DFT results

ligand substitution in aqueous medium ([Ti(OH)₄(H₂O)₂] + H⁺ + NO₃⁻ ⇄ [TiO(NO₃)(OH)(H₂O)₃] + H₂O), ligand, in any protonation state: nitrate | ωB97M-V/SMD//B3LYP-D4 with 12 explicit outer waters (remark: not checked against measurements, and ωB97M-V/SMD's mean absolute error on binding constants is 1.8 log units) | base-10 logarithm of the equilibrium constant at 25 °C 4.3 | standard Gibbs energy of reaction (Δ_rG°) at 25 °C -24.7 kJ/mol
the reaction CCN* → CN* + C* on Si-terminated NiSi2(111) | harmonic transition-state theory on optB88-vdW//rev-vdW-DF2 (remark: the same calculation in rev-vdW-DF2 missed its lab check on barriers) | log10(k_1/s⁻¹), forward step, T = 200 °C -5.7 | log10(k_1/s⁻¹), forward step, T = 300 °C -2.2 | log10(k_1/s⁻¹), forward step, T = 400 °C 0.2 | log10 of the reverse rate coefficient in s⁻¹ per surface site at 300 °C, for unit coverages of the reacting species 4.8
monoclinic HfO₂, Ti_Hf–Hᵢ pair, charge 0, spin 1/2, about C1 symmetry, nucleus: Hf with 7 O at 2.05 to 2.25 Å, 3.4 Å from the atom with the most spin | DD-PBE0 on HSE06 geometries (remark: hardly checked against measurements for such a metal; the isotropic part lacks core polarization) | ¹⁷⁷Hf isotropic hyperfine parameter a_iso 4.51 MHz | b(¹⁷⁷Hf) in A∥ = a + 2b 0.17 MHz
the reaction Mo(PF3)4* → Mo(PF3)3* + PF3* on Mo(110) | rev-vdW-DF2 (remark: this method puts whole depositions too far uphill) | reaction energy with each species adsorbed separately -0.70 eV
amorphous InGaZnO4, Zn atom (neighbours O at 1.99, 2.04, 2.04, 2.10 and 2.25 Å; nearest metal Zn at 2.83 Å; 3.84 Å from the defect) at an O vacancy (charge +1; the missing O was bonded to 1 In, 1 Ga and 2 Zn; nearest metals Zn at 1.6 Å, Ga at 1.9 Å, Zn at 2.3 Å, In at 3.0 Å and Ga at 3.2 Å) | r2SCAN (remark: not checked against measurements; a learned potential made the glass; the structure isn't a minimum in HSE06; the isotropic part lacks core polarization; this form is never the stable one in HSE06) | a_iso(⁶⁷Zn) 14.0 MHz | smallest-magnitude principal value of the ⁶⁷Zn hyperfine tensor 13.5 MHz | intermediate-magnitude principal value of the ⁶⁷Zn hyperfine tensor 13.8 MHz | largest-magnitude principal component of the zinc-67 hyperfine interaction 14.8 MHz
RuO₄ on β-Si₃N₄(0001) with surface coverages of 6.0 NH₂/nm² and 6.0 NH/nm², intact molecule, surface coverage 0.67 nm^-2 | RPBE-D3//r2SCAN+rVV10 (remark: not checked against measurements; the gap nearly closes, so it's sensitive to the cell and method) | energy of adsorption, negative when adsorption is favorable -0.70 eV
gaseous HO2, name: hydroperoxyl radical | PBE0-D3(BJ)//ωB97X-D3(BJ) | adiabatic IP 11.16 eV
Cl substituting for Si at the coincidence interface of C54 TiSi2(001) with Ti-terminated TiN(111), one solute atom per 1.38 nm², matched at 7:19 surface cells, rotated by 4.2°, TiN strained by -3.1% and -3.6%, with a the shortest axis and c the longest | r2SCAN (remark: this method missed its lab check; an idealized interface, with no sites tried inside the TiN; may not be fully relaxed; the host has moments that may be an artifact; the interface was relaxed in a higher electronic state; the fracture surfaces are metastable; the conductor would break within itself first) | ΔW_sep per solute atom (Rice-Wang), solute on the TiSi₂ fracture surface, negative for embrittlement -1.60 eV | ΔW_sep/A, solute on the TiSi₂ fracture surface -0.19 J m-2
amorphous In-Ga-Zn oxide (In:Ga:Zn = 2:1:1), O atom (bonded to 2 In and 1 Ga; 2.87 Å from the defect) at interstitial H (charge +1; as a hydroxyl; nearest metals Ga at 2.3 Å, Zn at 2.5 Å, In at 2.7 Å, Ga at 2.7 Å and Zn at 2.8 Å) | HSE06 on r2SCAN geometries (remark: such values missed their lab check; a learned potential made the glass) | ¹⁷O QCC (C_Q) 5.56 MHz
gas-phase reaction SiCl(CH3)3 + SiH(OSiH3)3 → Si(CH3)3(Si(OSiH3)3) + HCl, second reactant: a molecular model of a hydride; surface modeled: silica | transition-state theory with Eckart tunneling on PW6B95-D3(BJ)//ωB97X-D3(BJ) (remark: not checked against measurements) | log₁₀ of the rate coefficient in cm³ molecule⁻¹ s⁻¹ at 100 °C in the high-pressure limit -45.4 | log₁₀ of the rate coefficient in cm³ molecule⁻¹ s⁻¹ at 200 °C in the high-pressure limit -38.9 | log₁₀ of the rate coefficient in cm³ molecule⁻¹ s⁻¹ at 300 °C in the high-pressure limit -34.6 | log₁₀ of the rate coefficient in cm³ molecule⁻¹ s⁻¹ at 400 °C in the high-pressure limit -31.6
gaseous NbOBr3, name: tribromooxoniobium | ωB97M-V without VV10//ωB97X-D3(BJ) | total dipole moment 1.09 D
amorphous InGaZnO_x (In/Ga/Zn molar ratio 4/1/1), O atom (bonded to 3 In and 1 Ga; 3.82 Å from the defect) at interstitial H (charge -1; as a hydroxyl; nearest metals In at 2.3 Å, Zn at 2.4 Å, In at 2.6 Å, In at 2.7 Å and In at 3.4 Å) | LAK on r2SCAN geometries (remark: such values missed their lab check; a learned potential made the glass; it may ionize in a larger cell; metals trap two of the electrons, and in HSE06 such forms are almost never as stable as charge +1; includes a lasting rearrangement of the glass) | ¹⁷O QCC (C_Q) 2.51 MHz
the intermediate in the aqueous cleavage of the Al-O bond of Al(OH)2(H2O)-OAl(OH)2(H2O) (a cluster model of Al2O3) by H2SO4, 3 further explicit waters, etchant at 1 mol/L, its parts already together, a path on which the metal first binds the new group; at this point: with the bond whole and a new group other than water on the metal | ωB97M-V/SMD//B3LYP-D4 | Wiberg index of the scissile Al–O bond to the leaving group 0.42 | intrinsic atomic orbital partial charge on the central aluminum atom 1.47 e | charge of the departing O atom in the intrinsic atomic orbital basis -0.91 e
amorphous Ta2O5 with 4.7 OH per nm², HfCl4 adsorbed on a full inhibitor layer of acetic acid (bound by AcOH + OH* → C2H3O2* + H2O; 3.9 per nm²), 1.27 nm² cell | transition-state theory on ωB97M-V//r2SCAN+rVV10 (remark: not checked against measurements; one patch of a glass that a learned potential made; the slab has a lower form; with estimated vibrations) | Arrhenius activation energy E_a,des for desorption of the intact molecule, T = 250 °C 1.90 eV | log10 of the molecular desorption rate constant in s⁻¹ at 150 °C -5.6 | log10 of the molecular desorption rate constant in s⁻¹ at 250 °C -1.2 | log10 of the molecular desorption rate constant in s⁻¹ at 350 °C 1.7
amorphous In-Zn oxide (In:Zn = 1:2), O atom (bonded to 2 In and 2 Zn; 3.21 Å from the defect) (the higher in shift of 2 such) at an O vacancy holding one H (charge -1; as H on metal; the missing O was bonded to 4 In; nearest metals In at 1.9 Å, In at 2.2 Å, In at 2.3 Å, In at 2.7 Å and Zn at 2.9 Å) | r2SCAN (remark: not checked against measurements; a learned potential made the glass; it may ionize in a larger cell; metals trap two of the electrons, and in HSE06 such forms are almost never as stable as charge +1; without the cell's charged background, about 0.2 eV higher per unit of positive charge; with the core hole its sign may differ) | initial-state O 1s core-level binding energy shift relative to the O average in the defect-free film -0.20 eV | initial-state O 1s core-level binding energy shift relative to the same atom in the defect-free structure -0.09 eV
reaction CuCl* + H* → Cu* + HCl* on Al-terminated θ-CuAl2(001) | harmonic transition-state theory on optB88-vdW//rev-vdW-DF2 (remark: the same calculation in rev-vdW-DF2 missed its lab check on barriers; a lower minimum lies just before the saddle) | lg(k_f/s⁻¹) at 200 °C, site-normalised, unit coverages -4.6 | lg(k_f/s⁻¹) at 300 °C, site-normalised, unit coverages -1.4 | lg(k_f/s⁻¹) at 400 °C, site-normalised, unit coverages 0.8
polar orthorhombic (Pca21) ZrO2, (001) film at -1% biaxial strain | HSE06 on r2SCAN+rVV10 geometries (remark: not checked against measurements) | calculated E_gap 5.51 eV
Mg/Ta co-substituted wurtzite AlN with cation-site fractions of 16.7% Mg and 8.33% Ta, (0001) film, equibiaxial strain +2%, one SQS realization, cell contents Al₃₆Mg₈Ta₄N₄₈ | PBEsol (remark: the same calculation in r2SCAN+rVV10 missed its lab check) | ε_xx^∞ (x ⊥ c) 5.03 | ε_∞,∥ 5.35
amorphous SiO2 with 4.1 OH per nm², reaction [C2H3O2]* + HfCp(NMe2)3 → NMe2* + [C2H3O2]Hf(C5H5)(NMe2)2 (HfCp(NMe2)3 = (cyclopentadienyl)tris(dimethylamido)hafnium) at a full inhibitor layer of acetic acid (bound by AcOH + OH* → C2H3O2* + H2O; 3.4 per nm²), less one molecule per cell,, 1.45 nm² cell, gas at 10 Pa | transition-state theory on optB88-vdW//r2SCAN+rVV10 (remark: not checked against measurements; an unconfirmed saddle; one patch of a glass that a learned potential made; the separated products may be too high; the slab has a lower form; with estimated vibrations) | lg(r_net / s⁻¹) per site, competing pathways excluded, T = 150 °C -6.7 | lg(r_net / s⁻¹) per site, competing pathways excluded, T = 250 °C -6.4 | lg(r_net / s⁻¹) per site, competing pathways excluded, T = 350 °C -6.2
the aqueous cleavage of the B-O bond of B(OH)2-OSi(OH)3 (a cluster model of borosilicate glass) by acid hydrolysis with H3O⁺, no further explicit waters, etchant at 1 mol/L, associative path | PBE0-D3(BJ)/SMD//B3LYP-D4 (remark: this method missed its lab check; the change with temperature is unreliable; with so few waters the separated reactants lie too high, so the etchant seems too reactive) | common logarithm of the transition-state theory (TST) rate per bond per second in 1 molar etchant at 80 °C -0.1 | common logarithm of the transition-state theory (TST) rate per bond per second in 1 molar etchant at 160 °C 2.3
free-standing (100) slab of polar orthorhombic (Pca21) HfO₂ with 6 cation layers, polar axis c, 1×2 cell, bare, doped with 2 Y for Hf and 1 O vacancy per 51 Å² cell, dopants in the middle layers | r2SCAN+rVV10 (remark: not checked against measurements; the doped film is only metastable; the k-mesh can miss a band edge) | surface ionization potential on the side where the vacuum level lies higher 7.67 eV | ionisation energy I measured to the lower of the slab's two vacuum levels 7.24 eV | depth of the conduction band minimum below the higher of the two surface vacuum levels 3.83 eV | electron affinity relative to the lower of the film's two vacuum levels 3.40 eV | calculated E_gap (counting any surface states) 3.84 eV
non-crystalline Ga₂O₃, O atom (of those within 4 Å) whose 1s level changes most at an O vacancy holding one H (charge +1) | LAK ΔSCF on r2SCAN geometries (remark: not checked against measurements; a learned potential made the glass; without the cell's charged background, about 0.2 eV higher per unit of positive charge; some sites include a lasting rearrangement of the glass) | mean O 1s core-level binding-energy shift over 12 sites (relative to the O mean in the defect-free film) 0.40 eV | O 1s BE shift vs. the defect-free film's O mean (lowest of 12 sites) -1.02 eV | E_b(O 1s, highest of 12 sites) − E_b(O 1s, defect-free film mean) 1.20 eV
interstitial Cl in amorphous In-Ga oxide (In:Ga = 3:1), at a site where it rests at charge -1 as a chloride ion, with Cl bonded to In at 2.54 Å, In at 2.60 Å, Ga at 2.61 Å, In at 2.91 Å, In at 2.96 Å, Fermi level at the conduction band minimum, against ½Cl2 | HISS (remark: a learned potential made the glass; not checked against measurements; one site in one model) | formation energy at charge -1 -0.76 eV
CH₃O* → CH₃* + O* on Ir(211) | r2SCAN+rVV10//rev-vdW-DF2 (remark: the same calculation in rev-vdW-DF2 missed its lab check) | activation energy (E_a) relative to the adsorbed reactant state 1.55 eV
Si(001) with an overlayer of SiO₂, Si atom (bonded to 3 O at 1.61 to 1.62 Å and 1 Si at 2.40 Å; 0.1 Å into the Si from the interface) in a stack | HSE06 (remark: one small model of the interface) | IAO partial charge on Si in the ground state 1.45 e
Al₈Mo₃ (space group C2/m), 0.2 at.% excess Mo, monoclinic angle β = 101° | PBEsol + transition-state theory with r2SCAN vibrations (remark: the same calculation in r2SCAN missed its lab check on diffusion in compounds; a lower path may exist) | local Arrhenius slope at 300 °C, as an activation energy, of the net-transport (not tracer) diffusivity of Mo in the a direction 2.84 eV | base-10 logarithm of the net-transport diffusion coefficient of molybdenum along [100], as distinct from its tracer value, in cm²/s at 100 °C -41.5 | base-10 logarithm of the net-transport diffusion coefficient of molybdenum along [100], as distinct from its tracer value, in cm²/s at 300 °C -28.1 | base-10 logarithm of the net-transport diffusion coefficient of molybdenum along [100], as distinct from its tracer value, in cm²/s at 400 °C -24.4
ZnTe (space group F4̄3m), 30° Shockley partial dislocation, b = 1/6⟨112⟩, line direction ⟨110⟩, slip plane (111), lowest-energy core found, periodic dislocation dipole, core separation 21 Å | r2SCAN (remark: not checked against measurements) | minimum bond angle at the Zn core 93 degrees | upper limit of the bond-angle range at the Zn core 125 degrees | lowest Voronoi volume change per atom with respect to the bulk, Zn core -2.4 % | maximum Voronoi volumetric strain of an atom at the Zn core, relative to bulk 14.9 %
gas-phase reaction SiMe2Cl2 → SiMe2Cl + Cl | r2SCAN-D4//PBE0-D3(BJ) | bond strength as the dissociation enthalpy at T = 298 K 469.6 kJ/mol
HF on C(100)-(2×1):H with one H per dimer carbon, intact molecule, surface coverage 0.99 nm^-2 | HSE06-D3//r2SCAN+rVV10 (remark: not checked against measurements) | energy of adsorption, negative when adsorption is favorable -0.11 eV
SF6 adsorbed on bare AlN(10-10), coverage 1.08 per nm², intact | r2SCAN+rVV10 (remark: not checked against measurements; at best metastable, as a reacted form is lower in r2SCAN+rVV10) | energy of adsorption, negative when adsorption is favorable -0.42 eV
Pb-doped, O-deficient tetragonal ZrO₂ (P42/nmc) with Pb on 6.25% of cation sites and compensating vacancies on 3.12% of O sites, zero stress, one Zr₃₀Pb₂O₆₂ special quasirandom structure (SQS) | HSE06 (remark: not checked against measurements; the tetragonal cell is distorted, and is tetragonal only on average) | calculated E_gap (counting any defect levels) 4.79 eV
Al(CH3CH(CH2)CH3)2(CH3O) adsorbed on Al-terminated Al3Ta(110) | RPBE//rev-vdW-DF2 (remark: the same calculation in rev-vdW-DF2 missed its lab check; a bond is so stretched that an adsorbate may be little more than its pieces; some starts fell apart, so it may be short-lived) | E_ad (negative = bound) -0.74 eV | energy of formation from Al(s), CH₄(g), H₂O(g) and H₂(g) 6.29 eV